Task: estimate the hybrid DFT (HSE06) result for Pb₃ZnS₂Se₂ (R3m).
Answer: formation energy -0.54 eV/atom